{"formula": "KBiF6", "sg": "Ia-3, cubic", "xc": "r2SCAN+rVV10", "remark": "without LO-TO splitting", "highest zone-center phonon frequency [cm-1]": 568}
{"formula": "LaYRu4", "sg": "F-43m", "xc": "DFT-r2SCAN", "formation energy [eV/atom]": -0.16}
{"formula": "Ni2In3", "sg": "P-3m1, trigonal", "xc": "isotropic Eliashberg theory in r2SCAN", "superconducting temperature by isotropic Eliashberg theory in r2SCAN [K]": 0.0}
{"formula": "Li2ScCuSb2", "sg": "P3m1, trigonal", "case": "element: Sb", "xc": "PBEsol, harmonic", "root-mean-square displacement of Sb along one axis at 298 K by PBEsol [Å]": 0.091}
{"formula": "delafossite CuInO2", "xc": "vdW-DF-cx", "formation energy [eV/atom]": -1.19}
{"formula": "Mg2AsI", "sg": "P3m1", "xc": "r2SCAN+rVV10", "net magnetic moment [μB/atom]": 0.00}
{"formula": "CaRe2O8", "sg": "P4/nnc, tetragonal", "xc": "DFT-r2SCAN", "net magnetic moment [μB/atom]": 0.00}
{"formula": "YAu2Cl7", "sg": "P1", "xc": "r2SCAN+D4", "density [g/cm³]": 4.51, "energy above competing phases [meV/atom]": 60}
{"formula": "TlLaSe4", "sg": "P4/n, tetragonal", "case": "gap: HSE06, wavelength: 589, thickness: 500", "xc": "r2SCAN with independent particles and HSE06's gap, at long wavelengths", "long-wave refractive index by independent particles": 2.83, "long-wave birefringence by independent particles": 0.359}
{"formula": "LiCoAl2", "sg": "Fm-3m", "xc": "DFT-PBEsol", "net magnetic moment [μB/atom]": 0.00}
{"formula": "SrP", "sg": "Immm", "case": "gap: own, wavelength: 589, thickness: 500", "xc": "r2SCAN with independent particles and r2SCAN's gap, where absorption reaches 1 per μm", "remark": "by direct transitions alone, 0.68 eV above the indirect gap", "photon energy at which absorption reaches 1 per μm [eV]": 1.13}
{"formula": "Li(NH3)Cl", "sg": "Cmc21, orthorhombic", "xc": "vdW-DF-cx", "formation energy [eV/atom]": -0.89, "experiment": "Li(NH3)Cl (phase not stated): formation enthalpy -121.1 kcal/mol (single crystal)"}
{"formula": "Ba2Sr", "sg": "Cmmm, orthorhombic", "xc": "isotropic Eliashberg theory in PBEsol", "superconducting temperature by isotropic Eliashberg theory [K]": 0.0}
{"formula": "Zr3Cu4Ge2", "sg": "P-62m", "xc": "DFT-r2SCAN", "volume [Å³/atom]": 15.8}
{"formula": "CaGa", "sg": "Cmcm, orthorhombic", "xc": "DFT-r2SCAN", "net magnetic moment [μB/atom]": 0.00}
{"formula": "TlAs2O6", "sg": "P-31m, trigonal", "xc": "DFT-r2SCAN", "density [g/cm³]": 6.75, "energy above competing phases [meV/atom]": 56, "cohesive energy [eV/atom]": 3.94, "states at Fermi level [per eV per atom]": 0.23}
{"formula": "Co3RhP8", "sg": "P1, triclinic", "xc": "DFT-HSE06", "computed band gap [eV]": 0.60}
{"formula": "CuTiSe2", "sg": "P-3m1, trigonal", "xc": "DFT-PBE", "density [g/cm³]": 6.24, "energy above competing phases [meV/atom]": 147, "cohesive energy [eV/atom]": 4.21, "states at Fermi level [per eV per atom]": 0.64}
{"formula": "NaCu2Si2", "sg": "I4/mmm, tetragonal", "xc": "DFT-r2SCAN", "computed band gap [eV]": 0.00}
{"formula": "TmPtOS2Cl", "sg": "P-3m1, trigonal", "xc": "DFT-HSE06", "remark": "4f levels left out", "computed least direct gap [eV]": 1.56}
{"formula": "HgI2", "sg": "I-42d", "xc": "DFT-HSE06", "computed least direct gap [eV]": 2.35, "experiment": "HgI2 (tetragonal, P42/nmc): band gap 2.13 eV (298 K)"}
{"formula": "BiCl3", "sg": "P6322", "xc": "r2SCAN+D4", "density-of-states mass of the electrons [mₑ]": 1.13, "electrons' least distance to the next band, among the states near their edge [eV]": 0.00, "electron mass in the lightest direction [mₑ]": 0.31, "electron mass in the heaviest direction [mₑ]": 0.86, "electrons' distance to the next band at their edge [eV]": 0.03, "density-of-states mass of the holes [mₑ]": 1.43}
{"formula": "LiPbBi2", "sg": "P4/mmm, tetragonal", "xc": "DFT-r2SCAN", "computed band gap [eV]": 0.00}
{"formula": "BaTl6", "sg": "R-3", "xc": "DFT-r2SCAN", "width of the hyperbolic range of photon energy [eV]": 0.00, "chroma C*": 1, "lightness L*": 90, "redness a*": 1, "yellowness b*": 0.00, "least plasma energy over polarisations [eV]": 4.37}
{"formula": "NaInPb6", "sg": "P-6m2, hexagonal", "xc": "r2SCAN with the coupling to phonons", "Sommerfeld coefficient γ in r2SCAN [mJ/(mol K²)]": 23.01}
{"formula": "Pb2ThSi2O8", "sg": "R-3m, rhombohedral", "xc": "r2SCAN+rVV10", "net magnetic moment [μB/atom]": 0.00}
{"formula": "ZnTi2SnO6", "sg": "P-3, trigonal", "xc": "DFT-r2SCAN", "net magnetic moment [μB/atom]": 0.00}
{"formula": "Li2Ga2Al", "sg": "R-3m, rhombohedral", "xc": "DFT-r2SCAN", "share of sunlight that a flat surface absorbs [%]": 28, "plasmonic quality −ε1/ε2 at 350 nm": 1.21, "reflectance at 350 nm [%]": 73, "transmittance of daylight through a film 10 nm thick [%]": 12, "contrast of the reflectance between polarisations at 350 nm [points]": 0, "ratio of the second-greatest to the greatest of the three principal plasma energies": 0.99}
{"formula": "TiNi2Ga2", "sg": "I4/mmm, tetragonal", "xc": "DFT-PBE", "density [g/cm³]": 7.27, "energy above competing phases [meV/atom]": 174, "cohesive energy [eV/atom]": 4.33, "states at Fermi level [per eV per atom]": 0.46}
{"formula": "Sr6N2Te3", "sg": "I4/mmm, tetragonal", "xc": "r2SCAN with independent particles and r2SCAN's gap", "electronic permittivity by independent particles": 6.03, "spread of the onset of absorption between polarisations [eV]": 0.33}
{"formula": "Ni2Hf2SeS3", "sg": "P3m1, trigonal", "case": "temperature: 600, doping: 21", "xc": "scattering in proportion to the density of states in r2SCAN with spin-orbit coupling", "Seebeck coefficient with 10²¹ electrons per cm³ at 600 K, with scattering in proportion to the density of states [μV/K]": -102, "Seebeck coefficient with 10²¹ holes per cm³ at 600 K, with scattering in proportion to the density of states [μV/K]": -21}
{"formula": "Ti4Au2C2N", "sg": "P-3m1, trigonal", "xc": "DFT-r2SCAN", "net magnetic moment [μB/atom]": 0.00}